First-principles data

At the DFT-r2SCAN level, nitrogen on the silicon site (N_Si) in nickel disilicide (NiSi2) (Fm-3m) (remark: not checked against measurements) shows a one third of the trace of the isotropic elastic dipole tensor, Tr(P)/3 (positive if the defect expands the lattice) of -7.4 eV.
At the DD-r²SCAN level, vanadium at an interstitial site in zincblende SiGe (F-43m) (an ordered alloy, in its lowest form at each charge) (remark: not checked against measurements) shows a principal value of the isotropic elastic dipole tensor, P, for q = +2 and EF = E_VBM (positive = expansive) of 5.7 eV.
At the RPBE level, Au on Ti's site in rock-salt TiC (Fm-3m) (remark: not checked against measurements) shows a one third of the trace of the isotropic elastic dipole tensor, Tr(P)/3 (positive if the defect expands the lattice) of 5.5 eV.
At the DFT-HSE06 level, interstitial Ag in 3C-SiC (F-43m) (in the lowest form on its migration path) (remark: a rival form or path lies close; not checked against measurements) shows a principal value of the isotropic elastic dipole tensor, P, for q = +1 and EF = E_VBM (positive = expansive) of 28.1 eV.
According to RPBE, a tin substitutional (Sn_W) in tungsten (W) (remark: the same calculation in PBEsol missed its lab check) has a one third of the trace of the isotropic elastic dipole tensor, Tr(P)/3 (positive if the defect expands the lattice) of 7.3 eV.
According to DFT-HSE06, Co on Si's site in diamond cubic Si (Fd-3m) (in its lowest form at each charge) has a principal value of the isotropic elastic dipole tensor, P, for q = -2 and EF = E_VBM (positive = expansive) of -0.1 eV.
According to DFT-HSE06, manganese on the magnesium site (Mn_Mg) in magnesium oxide (MgO) (in its lowest form at each charge) (remark: the supercell may bias an open shell's anisotropy; not checked against measurements) has a principal value of the isotropic elastic dipole tensor, P, for q = +2 and EF = E_VBM (positive = expansive) of 0.4 eV.
According to RPBE, tungsten on the ruthenium site (W_Ru) in B2 ruthenium aluminide (remark: not checked against measurements) has a one third of the trace of the isotropic elastic dipole tensor, Tr(P)/3 (positive if the defect expands the lattice) of 5.3 eV.
At the DFT-r2SCAN level, arsenic on the aluminum site (As_Al) in aluminum arsenide (AlAs) (in its lowest form at each charge) (remark: not checked against measurements) shows a principal value of the isotropic elastic dipole tensor, P, for q = 0 (positive = expansive) of 4.3 eV.
According to DD-r²SCAN, ruthenium at an interstitial site (Ru_i) in germanium (Ge) (in the lowest form on its migration path) (remark: the same calculation in r2SCAN missed its lab check) has a principal value of the isotropic elastic dipole tensor, P, for q = 0 (positive = expansive) of 3.9 eV.
According to DFT-PBEsol, zinc on the cobalt site (Zn_Co) in fluorite-type cobalt disilicide (Fm-3m) (remark: not checked against measurements) has a one third of the trace of the isotropic elastic dipole tensor, Tr(P)/3 (positive if the defect expands the lattice) of 8.5 eV.
According to DFT-PBEsol, Co on Ni's site in B2 NiAl (Pm-3m) (remark: not checked against measurements) has a one third of the trace of the isotropic elastic dipole tensor, Tr(P)/3 (positive if the defect expands the lattice) of -0.9 eV.
At the DFT-r2SCAN level, a lithium substitutional (Li_Rh) in rhodium (Rh) (remark: the same calculation in PBEsol missed its lab check) shows a one third of the trace of the isotropic elastic dipole tensor, Tr(P)/3 (positive if the defect expands the lattice) of -3.3 eV.
According to DFT-r2SCAN, the cobalt–vacancy pair (Vac_Cu–Co_Cu) in copper (Cu) (in the lowest form on its migration path) (remark: a rival form or path lies close; the same calculation in PBEsol missed its lab check) has a one third of the trace of the isotropic elastic dipole tensor, Tr(P)/3 (positive if the defect expands the lattice) of -3.4 eV.
At the DFT-PBEsol level, vanadium (V, which isn't a vacancy) on Mo's site in Mo (Im-3m) (remark: this method missed its lab check) shows a one third of the trace of the isotropic elastic dipole tensor, Tr(P)/3 (positive if the defect expands the lattice) of -4.2 eV.
At the DFT-PBEsol level, a ruthenium substitutional (Ru_Pt) in platinum (Pt) (remark: this method missed its lab check) shows a one third of the trace of the isotropic elastic dipole tensor, Tr(P)/3 (positive if the defect expands the lattice) of -3.1 eV.
According to DFT-PBEsol, a cobalt substitutional (Co_Ag) in silver (Ag) (remark: this method missed its lab check) has a one third of the trace of the isotropic elastic dipole tensor, Tr(P)/3 (positive if the defect expands the lattice) of -4.0 eV.
At the DD-r²SCAN level, germanium on the zinc site (Ge_Zn) in zincblende zinc sulfide (in its lowest form at each charge) (remark: not checked against measurements) shows a principal value of the isotropic elastic dipole tensor, P, for q = +2 and EF = E_VBM (positive = expansive) of 5.0 eV.
According to DFT-HSE06, B on N's site in BN (F-43m) (in its lowest form at each charge) (remark: not checked against measurements) has a principal value of the isotropic elastic dipole tensor, P, for q = -2 and EF = E_VBM (positive = expansive) of 14.1 eV.
According to RPBE, Al on Ir's site in fcc Ir (Fm-3m) (remark: the same calculation in PBEsol missed its lab check) has a one third of the trace of the isotropic elastic dipole tensor, Tr(P)/3 (positive if the defect expands the lattice) of -1.2 eV.
At the DFT-HSE06 level, tungsten at an interstitial site (W_i) in gallium arsenide (GaAs) (in its lowest form at each charge) shows a principal value of the isotropic elastic dipole tensor, P, for q = 0 (positive = expansive) of 2.8 eV.
According to DFT-r2SCAN, a silver substitutional (Ag_C) in cubic diamond (carbon) (in its lowest form at each charge) has a principal value of the isotropic elastic dipole tensor, P, for q = 0 (positive = expansive) of 39.7 eV.
According to DFT-PBEsol, rhenium on the zirconium site (Re_Zr) in rocksalt zirconium nitride (remark: not checked against measurements) has a one third of the trace of the isotropic elastic dipole tensor, Tr(P)/3 (positive if the defect expands the lattice) of -7.9 eV.
According to DFT-PBEsol, vanadium on the tantalum site in rocksalt tantalum carbide (remark: not checked against measurements) has a one third of the trace of the isotropic elastic dipole tensor, Tr(P)/3 (positive if the defect expands the lattice) of -7.4 eV.
At the DFT-HSE06 level, copper on the indium site (Cu_In) in indium phosphide (InP) (in its lowest form at each charge) shows a principal value of the isotropic elastic dipole tensor, P, for q = -2 and EF = E_VBM (positive = expansive) of -6.8 eV.
According to DFT-PBEsol, Mo on Au's site in Au (Fm-3m) (remark: this method missed its lab check) has a one third of the trace of the isotropic elastic dipole tensor, Tr(P)/3 (positive if the defect expands the lattice) of -0.8 eV.
According to DFT-r2SCAN, iron on the scandium site (Fe_Sc) in L12 scandium trialuminide (remark: not checked against measurements) has a one third of the trace of the isotropic elastic dipole tensor, Tr(P)/3 (positive if the defect expands the lattice) of -5.2 eV.
According to DFT-PBEsol, chlorine on the nitrogen site (Cl_N) in titanium nitride (TiN) (remark: not checked against measurements) has a one third of the trace of the isotropic elastic dipole tensor, Tr(P)/3 (positive if the defect expands the lattice) of 21.1 eV.
According to DFT-PBEsol, a palladium substitutional (Pd_Co) in face-centered cubic cobalt (remark: the same calculation in RPBE missed its lab check) has a one third of the trace of the isotropic elastic dipole tensor, Tr(P)/3 (positive if the defect expands the lattice) of 7.3 eV.